DFT results

Task: estimate the DFT-r2SCAN result for orthorhombic K₂HgCl₄·H₂O [Pbam].
Answer: hole effective mass along the b axis 3.2 m_e, hole effective mass along [100] 7.0 m_e and effective mass of holes in the c direction 9.7 m_e

Task: estimate the DFT-r2SCAN result for BaLaAlO4 [P212121].
Answer: hole effective mass along the b axis 2.4 m_e, hole effective mass along [100] 6.2 m_e and effective mass of holes in the c direction 7.2 m_e

Task: estimate the r2SCAN+rVV10 result for trigonal cesium cadmium indium bromide Cs₃Cd₂InBr₈ [P3̄m1].
Answer: effective mass of holes in the a–b plane 1.1 m_e and effective mass of holes in the c direction 5.9 m_e

Task: estimate the DFT-r2SCAN result for tetragonal LaAuOSe [P4bm].
Answer: effective mass of holes in the a–b plane 0.59 m_e and effective mass of holes in the c direction 1.7 m_e

Q: What does DFT-r2SCAN give for Cs2AgZn(SCN)5 [Pmn21]?
A: The hole effective mass along the b axis is 0.52 m_e and the hole effective mass along [100] is 28 m_e.

Q: What does r2SCAN+rVV10 give for K3CdIn3Br8 [R-3m]?
A: The effective mass of holes in the a–b plane is 3.8 m_e and the effective mass of holes in the c direction is 0.82 m_e.

Task: estimate the r2SCAN+rVV10 result for TlHg3As2Cl3 [Pbcm].
Answer: hole effective mass along the b axis 0.26 m_e, effective mass of holes in the c direction 0.35 m_e and hole effective mass along [100] 1.3 m_e

Q: What does DFT-r2SCAN give for Li4BeF6 [Cc]?
A: The effective mass of holes at 5° to the a-axis is 8.2 m_e, the hole effective mass along the b axis is 10 m_e and the hole effective mass at 5° from the c* axis is 42 m_e.

Task: estimate the r2SCAN+rVV10 result for triclinic C₁₃H₆CrO₅ [P1̄].
Answer: hole effective mass at 18° from the c* axis 22 m_e

Task: estimate the r2SCAN+U result for rhombohedral NaMn₂AsO₆ [R3].
Answer: effective mass of holes in the a–b plane 1.8 m_e and effective mass of holes in the c direction 1.2 m_e

Q: What does r2SCAN+rVV10 give for triclinic C₁₇H₁₉ClO [P1̄]?
A: The m_h* (16° from b*) is 3.4 m_e and the effective mass of holes at 2° to the a-axis is 24 m_e.

Task: estimate the r2SCAN+rVV10 result for orthorhombic HgC₄N₂H₄Cl₂ [Imma].
Answer: hole effective mass along the b axis 0.97 m_e, hole effective mass along [100] 2.1 m_e and effective mass of holes in the c direction 10 m_e

Task: estimate the r2SCAN+rVV10 result for lizardite Mg₃Si₂O₅(OH)₄ [P6₃cm].
Answer: effective mass of holes in the a–b plane 2.8 m_e

Task: estimate the r2SCAN+rVV10 result for rhombohedral lanthanum bismuth sulfide La₃BiS₆ [R3̄].
Answer: effective mass of holes in the a–b plane 1.9 m_e and effective mass of holes in the c direction 1.0 m_e

Q: What does r2SCAN+rVV10 give for tetragonal cesium potassium silver oxide CsK₂AgO₂ [I4/mmm]?
A: The effective mass of holes in the a–b plane is 2.9 m_e and the effective mass of holes in the c direction is 5.9 m_e.

Task: estimate the r2SCAN+rVV10 result for monoclinic C₄H₇CdIN₂OS₂ [P2₁/c].
Answer: hole effective mass along [100] 0.39 m_e

Task: estimate the DFT-r2SCAN result for triclinic CsP₄H₇ [P1].
Answer: hole effective mass at 24° from [011̄] 0.93 m_e, hole effective mass at 16° from [11̄1̄] 2.3 m_e and hole effective mass at 9° from [111] 6.7 m_e

Q: What does r2SCAN+U give for triclinic manganese iron niobium oxide MnFe₃Nb₈O₂₄ [P1]?
A: The valence-band hole effective mass at an angle of 3° to the reciprocal axis a* is 20 m_e and the hole effective mass at 3° from the b axis is 25 m_e.

Q: What does DFT-r2SCAN give for monoclinic sodium plutonium vanadium sulfide Na₃PuV₂S₆ [C2/m]?
A: The hole effective mass along the b axis is 2.1 m_e, the valence-band hole effective mass at an angle of 9° to the reciprocal axis a* is 2.7 m_e and the m* of holes at 9° from the c-axis is 7.5 m_e.

Q: What does r2SCAN+U give for rhombohedral potassium thallium nickel fluoride K₃Tl₃NiF₈ [R3̄m]?
A: The effective mass of holes in the a–b plane is 6.5 m_e and the effective mass of holes in the c direction is 3.6 m_e.

Q: What does r2SCAN+rVV10 give for CsNaNpTe3 [P21/m]?
A: The hole effective mass along the b axis is 1.1 m_e and the hole effective mass along [101] is 30 m_e.

Q: What does DFT-r2SCAN give for orthorhombic BeGeAsP [I2₁2₁2₁]?
A: The hole effective mass along [100] is 0.33 m_e, the hole effective mass along the b axis is 0.33 m_e and the effective mass of holes in the c direction is 0.37 m_e.

Q: What does r2SCAN+rVV10 give for monoclinic MgH₂Cl₂ [C2/m]?
A: The valence-band hole effective mass at an angle of 16° to the reciprocal axis a* is 3.8 m_e, the hole effective mass along the b axis is 3.8 m_e and the m* of holes at 16° from the c-axis is 4.7 m_e.

Task: estimate the DFT-r2SCAN result for rhombohedral LiCa₂IO₆ [R3̄].
Answer: effective mass of holes in the a–b plane 2.8 m_e and effective mass of holes in the c direction 4.2 m_e

Task: estimate the DFT-r2SCAN result for monoclinic lithium barium rhenium nitride LiBa₂ReN₄ [P2₁/m].
Answer: hole effective mass along [101] 2.7 m_e, hole effective mass along the b axis 3.8 m_e and hole effective mass at 8° from [101̄] 27 m_e

Q: What does DFT-r2SCAN give for tetragonal radium magnesium hydride RaMg₂H₆ [P4/mmm]?
A: The effective mass of holes in the a–b plane is 0.53 m_e and the effective mass of holes in the c direction is 14 m_e.

Task: estimate the r2SCAN+U result for GaV2O6 [Cm].
Answer: hole effective mass along the b axis 5.2 m_e and effective mass of holes in the c direction 6.3 m_e

Q: What does DFT-r2SCAN give for orthorhombic potassium cadmium tin germanide K₄Cd₂SnGe [Amm2]?
A: The hole effective mass along the b axis is 0.52 m_e, the hole effective mass along [100] is 0.82 m_e and the effective mass of holes in the c direction is 2.4 m_e.

Q: What does r2SCAN+U give for Sr5Ca3Mn5Ti3O24 [P1]?
A: The hole effective mass along [100] is 1.5 m_e, the m_h* (16° from b*) is 3.5 m_e and the m* of holes at 16° from the c-axis is 3.8 m_e.

Task: estimate the r2SCAN+rVV10 result for tetragonal Rb₂NpI₅Cl [I4mm].
Answer: effective mass of holes in the a–b plane 2.6 m_e and effective mass of holes in the c direction 1.7 m_e

Task: estimate the DFT-r2SCAN result for monoclinic silver thiocyanate.
Answer: hole effective mass along the b axis 0.88 m_e, m* of holes at 36° from the c-axis 1.4 m_e and valence-band hole effective mass at an angle of 36° to the reciprocal axis a* 3.6 m_e

Q: What does DFT-r2SCAN give for trigonal europium iridium phosphide EuIr₂P₂ [P3₂21]?
A: The effective mass of holes in the a–b plane is 15 m_e and the effective mass of holes in the c direction is 29 m_e.